Simulation summary

DD-r2SCANH run on Te2Br (space group Pnma), I dopant on a Br site (I_Br) (site 2 of 2), 1 in 16 finished: calculated maximum gap around the Fermi energy = 0.843 eV, calculated energy gap between occupied and unoccupied states = 0.843 eV [measured: undoped Te2Br (phase not stated): band gap = 0.6 eV (single crystal, electrical conductivity vs temperature)]
M06-SX run on TiHf2GeO8 (space group P2/m) finished: calculated maximum gap around the Fermi energy = 4.416 eV, calculated energy gap between occupied and unoccupied states = 4.416 eV
r2SCAN+rVV10 run on InLaSr2Te4 (space group P2/m), neutral Te-site vacancy (V_Te) (next to 1 In, 2 La and 3 Sr), 32-atom cell (remark: doubtful: the moment doesn't fit the electron count, so bands are partly filled on this k-mesh) finished: calculated maximum gap around the Fermi energy = 0.237 eV, calculated energy gap between occupied and unoccupied states = 0.000 eV
GW (G0W0@PBE) run on tetragonal zircon BiVO4 (space group I41/amd), Ag substituting for Bi, 1 in 8 finished: calculated maximum gap around the Fermi energy = 2.520 eV, calculated energy gap between occupied and unoccupied states = 1.442 eV
HSE06 hybrid DFT run on SnNiCu2O4 (space group P2/m), Co dopant on a Cu site (Co_Cu) (site 2 of 2), 25% Co finished: calculated maximum gap around the Fermi energy = 0.825 eV, calculated energy gap between occupied and unoccupied states = 0.825 eV, total spin magnetic moment of the cell = 6 μB, highest spin magnetic moment among all atomic sites = 2.017 μB
HSE06 hybrid DFT run on TaSrNO2 (space group I4cm), C dopant on a N site (C_N), 1 in 8 (remark: doubtful) finished: calculated maximum gap around the Fermi energy = 1.243 eV [measured: undoped TaSrNO2 (I4/mcm): band gap = 2.1 eV]
HSE06 hybrid DFT run on Li2BaCaP2 (space group P-3m1), Cs substituting for Ba, 1 in 4 finished: calculated maximum gap around the Fermi energy = 1.470 eV, calculated energy gap between occupied and unoccupied states = 0.000 eV
HSE06 hybrid DFT run on ZnS (space group P3m1), Ir dopant on a Zn site (Ir_Zn) (site 1 of 8), 3.12% Ir (remark: doubtful: the moment doesn't fit the electron count, so bands are partly filled on this k-mesh) finished: calculated maximum gap around the Fermi energy = 0.447 eV, calculated energy gap between occupied and unoccupied states = 0.000 eV, total spin magnetic moment of the cell = 1.5 μB, highest spin magnetic moment among all atomic sites = 0.927 μB [measured: ZnS (sphalerite, F-43m): band gap = 3.8 eV (p-type)]